r2SCAN+rVV10 run on BaGa2Te2Se2 (Cccm, No. 66) finished: mass per unit volume = 5.08 g/cm^3, formation energy with respect to competing phases = 19 meV atom⁻¹, E_coh = 3.74 eV/atom
r²SCAN run on Ti8ON3 (R-3m, No. 166), without spin polarization finished: mass per unit volume = 4.92 g/cm^3, E_coh = 6.03 eV/atom, Fermi-level density of states = 0.766 per eV per atom